With MACE-MPA-0 (machine-learned potential), we obtain for Ru2Co3Ag (No. 123) (remark: without LO-TO splitting) a highest zone-center phonon of 198 cm-1.